{"formula": "V_O near the a-Al2O3/a-SiO2 interface", "case": "3-coordinated site (all Al) in amorphous Al2O3, 4.1 Å away from interface 2", "xc": "HSE", "remark": "one site in one model; a metastable level; includes a wider rearrangement of the stack; the carrier is trapped on other atoms nearby; not converged with the cell's size; an unsure charge correction; a lower structure may be missing; this method missed its lab check", "+2/+1 CTL referenced to the VBM of amorphous Al2O3 [eV]": 4.37, "trap level (+2/+1) below EC of a-Al2O3 [eV]": 1.07, "+2/+1 CTL referenced to the VBM of amorphous SiO2 [eV]": 4.86, "trap level (+2/+1) below EC of a-SiO2 [eV]": 2.61}